Within r2SCAN meta-GGA, Y on V's site in V2AlC in P63/mmc is found to have a magnetic moment of Y of 0 μB, a relaxation volume of 15.7 Å³, a shortest Y-C distance of 2.29 Å, a shortest Y-Al distance of 2.76 Å and a shortest Y-V distance of 2.96 Å.
Mo-doped α-Ga$_{2}$O$_{3}$ (R-3c) with 6.25% of the Ga sites substituted (2.6×10²¹ cm⁻³) (periodically doped with neutral impurities, r2SCAN cell parameters from before doping, excluding SOC) was studied in HSE06 on r2SCAN geometries (remark: not checked against measurements), where its calculated band gap of the undoped host equals 4.616 eV.
Within B3LYP-D4/C-PCM with no outer waters, [Ce(C$_{2}$O$_{4}$)$_{3}$(H$_{2}$O)$_{2}$]³⁻ dissolved in water (distorted dodecahedral, doublet, ligand bound by 6 carboxyl O; ligand, in any protonation state: oxalate) is found to have a O-H bond length of the most positive H of 0.970 Å, a zero-point energy of 321.2 kJ/mol and a coordination number of Ce of 8.
Co-substituted ZnO in the rocksalt structure (Co cation-site fraction 4.17%) (zero pressure, one Zn$_{46}$Co$_{2}$O$_{48}$ SQS) was studied in r2SCAN meta-GGA (remark: the same calculation in r2SCAN+rVV10 missed its lab check; a structure has almost no gap, so the k-mesh may be too coarse), where its energy relative to the wurtzite phase equals 199.4 meV per formula unit.
Within r2SCAN meta-GGA, an O atom (bonded to 1 In, 1 Ga and 2 Zn at 1.82 to 2.17 Å) in amorphous 1:2:1 indium-gallium-zinc oxide (undefected host, quenched structure no. 6) (remark: such values missed their lab check; a learned potential made the glass) is found to have a quadrupole coupling C_Q of ¹⁷O of 2.41 MHz and a field-gradient asymmetry η of 0.83.
The reaction Si-N + CH3OH → Si-OCH3 + H-N of one molecule with one Si-N bond in a-Si$_{2}$N$_{2}$O (one 1.73 Å Si-N bond singled out for a low TS, attacked Si center bearing 1 O and 3 N, outgoing N attached to 3 Si with its other bonds 93° and 156° from the one that breaks) was studied in r2SCAN+rVV10 (remark: not checked against measurements; a learned potential made the glass; other bonds change too), where its energy of the molecule beside the bond before it reacts (relative to the free gas and the empty glass) equals -0.12 eV.
Within PBE0-D3(BJ) on r2SCAN+rVV10 geometries, the reaction Si-Si + H2 → Si-H + H-Si of one molecule with one Si-Si bond in silicon-rich hydrogenated amorphous silicon nitride (SiN:H) with 13% H (modelled as Si52N56H16) (at one 2.37 Å bond picked for a low product, with the attacked Si bonded to 3 N and 1 Si, and the leaving Si to 3 N and 1 Si at angles of 98°, 98° and 117° to the bond) (remark: not checked against measurements; the glass is a bond-switching model) is found to have an energy of the molecule beside the bond before it reacts (relative to the free gas and the empty glass) of -0.12 eV.
Within r2SCAN on HSE06 geometries, the Ga$_{Mg}$ defect in MgO (charge 0, spin 1/2, about Oh symmetry, nucleus: Mg with 6 O at 2.10 to 2.11 Å, 2.99 Å from the atom with the most spin, mean of 12 alike) (remark: this charge is never the stable one; the isotropic part lacks core polarization) is found to have an isotropic ²⁵Mg hyperfine coupling a of -0.90 MHz and an axial ²⁵Mg hyperfine coupling b (A∥ = a + 2b) of -0.08 MHz.
Within r2SCAN+rVV10, the band of the Ru-C stretch of CH bonded to two C and Ru (one mode per cell) at the reacting site after the step RuCp2 → C10H9Ru* + H* (RuCp2 dissociates at a C-H bond of a ring) on bare Ru(0001) (1.0 nm² cell) (remark: not checked against measurements; the product may have lower forms) is found to have an infrared intensity (per cell, field normal to the surface) of 0.1 km/mol.
Within r2SCAN meta-GGA, Cr at the Σ5 (001) twist grain boundary in fcc Rh (substituting on the most compressed Rh site, one solute atom per 0.72 nm²) (remark: this method missed its lab check) is found to have a segregation energy from a substitutional site in bulk Rh (negative if bound) of 0.00 eV.
The K$_{i}$-Zr$_{Si}$ complex in alpha-quartz SiO$_{2}$ in P3$_{2}$21 (charge 0, spin 1/2, about C1 symmetry, nucleus: Zr with 4 O at 1.98 to 2.03 Å, part of the defect and with the most spin) was studied in r2SCAN on HSE06 geometries (remark: this charge is never the stable one), where its net spin on the atom (in its Voronoi cell) equals 0.653 electrons.
a shorted capacitor of tetragonal (P4mm) KNbO3 (001) between Rh-ended RhAl(001) electrodes (16 cation planes thick, ending in NbO2 below and KO above, CsCl-type RhAl strained to fit the film, abrupt single-domain model, polarized toward the top interface, reached by spontaneous reversal from the opposite polarity, at the interface that the polarization points toward) was studied in r2SCAN+rVV10 (remark: not checked against measurements; the electrode is strained by up to 5.6%), where its distance from the film's outermost cations to the electrode's first plane equals 2.51 Å, its buckling of the electrode's first plane equals 0.20 Å, its Bader charge of the nearer half of the electrode equals 0.46 e/nm², its mean Bader charge of the film's outermost O equals -1.13 e and its greatest height of the film's O beyond its outermost cations equals 0.20 Å.
Within r2SCAN+rVV10//rev-vdW-DF2, Al(CH3)3 adsorbed on Al-terminated γ-TiAl(110) precovered with 8.8 CH3 per nm² (slab cell with a surface area of 1.37 nm²) (remark: the same calculation in rev-vdW-DF2 missed its lab check on clean surfaces; the surface itself rearranges; an adsorbed state may be short-lived; it may split as it lands; the layer has a lower arrangement that the search missed; the search may have missed a lower arrangement of the layer; may include a further rebuilding of the surface; the layer is metastable; the slab's lower magnetic state isn't used) is found to have an adsorption energy (negative if bound) of -0.53 eV.
Within r2SCAN meta-GGA, Be-doped Ge (Fd-3m, 6.8×10²⁰ cm⁻³, 1.56 at.% substitutional Be) (periodic arrangement of neutral dopant atoms, undoped bulk r2SCAN cell dimensions, without spin-orbit coupling, E$_{CBM}$ evaluated at L) (remark: the same calculation in HSE06 missed its lab check; the band edge that is followed isn't the host's outermost in this method) is found to have a calculated change in the band gap on doping (between the host-like band edges) of -0.039 eV.
The H$_{i}$-W$_{Hf}$ complex in HfZrO$_{4}$ in Pc (total magnetic moment 1 μB for q = +2 and 2 μB for q = +1, metastable configuration at q = +2) was studied in DD-r2SCAN (remark: the pair isn't bound at some charges; the host also self-traps holes; from an extrapolated curve; such barriers missed their lab check, and real ones can be far lower), where its classical capture barrier from the configuration-coordinate curves (hole capture at charge +1) equals 1.58 eV.
Within r2SCAN meta-GGA, P at a vacancy trap on the Ta sublattice of TaC in Fm$\bar{3}$m (P adjacent to 3 C) (remark: rough, from a coarse k-mesh) is found to have a relaxation volume of -0.5 Å³.
Within harmonic transition-state theory on rev-vdW-DF2, dissociation of adsorbed HCOOH into adsorbed HCO and OH on Mo(110) with 2.3 cyclopentadienyl (Cp) per nm² already adsorbed (slab cell with a surface area of 1.75 nm²) (remark: this method missed its lab check on clean surfaces' barriers) is found to have a log10 of the forward rate constant in s⁻¹ (200 °C) of 11.7, a log10 of the forward rate constant in s⁻¹ (300 °C) of 12.0, a log10 of the forward rate constant in s⁻¹ (400 °C) of 12.2 and a log10 of the backward rate constant in s⁻¹ (300 °C, per site at unit coverages) of -0.3.
Within r2SCAN meta-GGA, an O atom (neighbours In at 2.19 Å (which has 6 O), In at 2.20 Å (6 O), In at 2.24 Å (6 O), In at 2.36 Å (6 O), In at 2.46 Å (6 O)) in amorphous 4:1:1 indium-gallium-zinc oxide (undefected host, quenched structure no. 6) (remark: not checked against measurements; a learned potential made the glass) is found to have an initial-state O 1s binding-energy shift (relative to its element's mean in the defect-free film) of 0.14 eV.
Within LAK on r2SCAN geometries, an O atom (bonded to 1 In and 2 Ga; 2.69 Å from the defect) at interstitial H (charge -1; as H on metal; nearest metals Ga at 1.6 Å, In at 1.9 Å, Ga at 2.9 Å, In at 3.3 Å and Ga at 3.4 Å) in amorphous 2:3:1 indium-gallium-zinc oxide (remark: such values missed their lab check; a learned potential made the glass; usually not the lowest form at this charge; includes a lasting rearrangement of the glass) is found to have a quadrupole coupling C_Q of ¹⁷O of 5.14 MHz.
a vacant Si site near the interface between a SiO$_{2}$ overlayer and Si$_{0.5}$Ge$_{0.5}$(001) constrained to the in-plane lattice of Si (0.9 Å into the Si0.5Ge0.5 from interface 1, at a site bonded to 1 Ge + 2 O + 1 Si) was studied in HISS (remark: one site in one model; the defect moves or rebonds away from this site; not converged with the cell's size; the same calculation in HSE06 missed its lab check), where its effective correlation energy U (charge -1) equals 1.43 eV.
Within r2SCAN with HSE06 band edges, Ba on Zn's site in Zn4SeS3 in P-43m (an ordered alloy, in the growth that favours it most, with chemical potentials relative to the elements of -4.69 eV for Ba and -1.62 eV for Zn) (remark: not converged with the cell's size; not checked against measurements) is found to have a formation energy with Fermi level at valence band top (charge 0) of 2.42 eV and a formation energy with Fermi level at valence band top (charge -1) of 6.42 eV.
Within r2SCAN+rVV10, the band of the O-H stretch of hydrogen-bonded OH bonded to two Hf (the lower in wavenumber of 2 such; one mode per cell) at the reacting site after the step O-H* + O-HfCl3* → (O)2HfCl2* + HCl (earlier: HfCl4 binds at O-H and loses Cl as HCl) on amorphous HfO2 with 6.7 OH per nm² (1.2 nm² cell) (remark: not checked against measurements; one small patch, and a learned potential made the glass; the product may have lower forms) is found to have an infrared intensity (per cell, field normal to the surface) of 33 km/mol.
A Ti atom (bonded to 4 N at 1.93 to 2.19 Å and 1 C at 2.08 Å; bonded to the added C; 0.3 Å into the electrode from the electrode's outer plane) at C on O's site (1.0 Å outside the electrode's outer plane) in a stack of m-HfO$_{2}$(010) with TiN(001) top and bottom electrodes and 7.5 additional O atoms per nm² was studied in r2SCAN ΔSCF (remark: atoms' shifts narrowly missed their lab check; one small model of the interface; includes a wider rearrangement of the stack; atoms move off their sites), where its core-level Ti 2p binding-energy shift (relative to the same atom without the defect) equals -0.45 eV.
SiGe (F-43m) with S replacing 1.56% of the Si atoms (3.7×10²⁰ cm⁻³) (alloy with chemical order, periodic uncharged dopants, r2SCAN-optimized lattice of the undoped material, site-symmetry group -43m, spin-orbit effects ignored) was studied in HSE06 on r2SCAN geometries (remark: not checked against measurements; another form is close in energy, and other methods may prefer it; its carriers are neither clearly free nor bound), where its calculated mean energy of the impurity band in the gap (above the valence band edge) equals 0.80 eV, its calculated bottom of the impurity band in the gap (above the valence band edge) equals 0.41 eV, its calculated top of the impurity band in the gap (above the valence band edge) equals 0.94 eV, its filling of the impurity band in the gap equals 98 %, its share on S of the impurity band in the gap equals 12 % and its share on S's neighbors of the impurity band in the gap equals 39 %.